Calculated properties

Ge7 Mn6 O30 Ti5 (No. 2); r²SCAN+U, with HSE06's ε∞; birefringence Δn at zero frequency 3.12